Calculated properties

crystal	space group	system	theory	remark	result
alpha-quartz SiO2	P3221	P on Si's site next to a vacancy of O, net spin 0 μB at charge +3 and 1 μB at charge +2, in a metastable form at charge +3	HSE06	the pair isn't bound at some charges; an unsure charge correction; the carrier changes its orbital on the way; such barriers missed their lab check, and real ones can be far lower	classical activation energy for hole capture at charge +2, from the CC diagram 0.59 eV
β-N4Si3	P6_3/m	Pt_{i}, net spin 0 μB at charge +2 and 1 μB at charge +1	HSE06	the spin is unsure; a lower electronic state was found; such barriers missed their lab check, and real ones can be far lower	classical activation energy for hole capture at charge +1, from the CC diagram 0.00 eV; Marcus hole-capture barrier, q = +1 0.00 eV
InGaZnO4	P2/m	interstitial O, with its cations ordered, net spin 1 μB at charge -1 and 0 μB at charge -2	HISS	one charge is never the lowest (negative U); from an extrapolated curve; such barriers missed their lab check, and real ones can be far lower	classical activation energy for hole capture at charge -2, from the CC diagram 0.75 eV
m-HfO2	-	Ca_{Hf}, net spin 1 μB at charge -1 and 0 μB at charge -2	DD-r²SCAN	one charge is never the lowest (negative U); the host also self-traps holes; from an extrapolated curve; such barriers missed their lab check, and real ones can be far lower	classical activation energy for hole capture at charge -2, from the CC diagram 0.01 eV; Marcus hole-capture barrier, q = -2 0.00 eV